AlCl adsorbed on the Mo (110) facet by rev-vdW-DF2 (remark: some starts fell apart, so it may be short-lived) => shortest bond from adsorbate Al to surface Mo 2.63 Å, Al-Cl bond length within the adsorbate 2.11 Å